formula	symmetry	system	functional	result
Zr4Ru7Ge6	Im-3m	Pb substituting for Ge, 1 in 12	vdW-DF3-opt2	density of states within about 0.4 eV of the Fermi level 0.588 states/eV per atom
Nb₄Sn₃	I4/mmm, #139	Ga incorporated on the Sn sublattice (14-fold site), 1 out of 15	PBEsol	density of states within about 0.4 eV of the Fermi level 0.567 states/eV per atom
Mg₇AgSi₄	Cm, #8	well-separated dopants	OFR2	density of states within about 0.4 eV of the Fermi level 0.269 states/eV per atom
ScAgCuAl	F-43m	Cd substituting for Al, 1 in 8	PBEsol	density of states within about 0.4 eV of the Fermi level 0.430 states/eV per atom
BaTeSe	Imm2	-	TM	density of states within about 0.4 eV of the Fermi level 0.172 states/eV per atom
LaYAl₂	Fm-3m, #225	neutral Y antisite on the La site, calculated in a cell of 32 atoms	r²SCAN	density of states within about 0.4 eV of the Fermi level 0.413 states/eV per atom
TlPdF3	Pm-3m	neutral Pd vacancy, 40-atom cell	HSE06	density of states within about 0.4 eV of the Fermi level 0.150 states/eV per atom
Sr₃ScTi₂O₉	P-3m1, #164	-	BEEF-vdW	density of states within about 0.4 eV of the Fermi level 0.451 states/eV per atom
Nb₃Se₄	P6₃/m, #176	Lu incorporated on the Nb sublattice, 1 out of 12	mTASK	density of states within about 0.4 eV of the Fermi level 0.246 states/eV per atom
Sc₂Ni₄GaGe₃	P-4m2, #115	Zn incorporated on the Ge sublattice (4-fold site), 1 out of 12	r2SCAN-L	density of states within about 0.4 eV of the Fermi level 0.648 states/eV per atom
TaNbInC	P-6m2	neutral C vacancy, 32-atom cell	r²SCAN	density of states within about 0.4 eV of the Fermi level 0.425 states/eV per atom
AgPdPb₈	C222, #21	-	LAK	density of states within about 0.4 eV of the Fermi level 0.449 states/eV per atom
Co₇Pd₂Ni	P3m1, #156	Cu incorporated on the Co sublattice (site 4 of 7), 14.3% Cu-doped	r²SCAN	density of states within about 0.4 eV of the Fermi level 0.774 states/eV per atom; spin polarisation near the Fermi level -65.02 %; net spin moment of the cell 12.44 μB; largest spin moment on one atom 2.127 μB
PdSe₂	Pa-3, #205	Re incorporated on the Pd sublattice, 1 out of 8	HSEsol	density of states within about 0.4 eV of the Fermi level 0.410 states/eV per atom
Pt₅CdP	P4/mmm, #123	-	MGGAC	density of states within about 0.4 eV of the Fermi level 0.392 states/eV per atom
TiSn₃S₅Se₃	P1, #1	neutral S vacancy (site 5 of 5), calculated in a cell of 24 atoms	OFR2	density of states within about 0.4 eV of the Fermi level 0.142 states/eV per atom
Ag₃AsO₄	P-43n, #218	Pt incorporated on the Ag sublattice, 1 out of 12	MN15-L	density of states within about 0.4 eV of the Fermi level 0.054 states/eV per atom
ordered Sn₁.₅Si₅.₅C	P3m1, #156	P incorporated on the Si sublattice (site 10 of 11), 9.09% P-doped	r²SCAN	density of states within about 0.4 eV of the Fermi level 0.188 states/eV per atom
ordered Mg₀.₇₅Zn₀.₂₅Pt	Fmmm, #69	-	BLYP	density of states within about 0.4 eV of the Fermi level 0.212 states/eV per atom
Ni₄Te₃SO₄	I4mm, #107	-	AM05	density of states within about 0.4 eV of the Fermi level 0.685 states/eV per atom; spin polarisation near the Fermi level -11.19 %; largest spin moment on one atom 0.815 μB
SnSTe	R3m, #160	neutral S vacancy (site 1 of 2), calculated in a cell of 24 atoms	LDA	density of states within about 0.4 eV of the Fermi level 0.377 states/eV per atom
ScZrSi	P4/nmm, #129	neutral Si vacancy, calculated in a cell of 24 atoms	r²SCAN	density of states within about 0.4 eV of the Fermi level 0.788 states/eV per atom
W₆IrAl	Pm-3, #200	-	LDA	density of states within about 0.4 eV of the Fermi level 0.776 states/eV per atom
WMo2NbC4	Imm2	-	r²SCAN	density of states within about 0.4 eV of the Fermi level 0.400 states/eV per atom